Calculated properties

LaAgGaIn [F-43m] by GGA-PBEsol (remark: without LO-TO splitting) => highest-frequency Γ mode without LO–TO splitting 149 cm-1
CaGe [Cmcm] by r²SCAN (remark: without LO-TO splitting) => highest-frequency Γ mode without LO–TO splitting 224 cm-1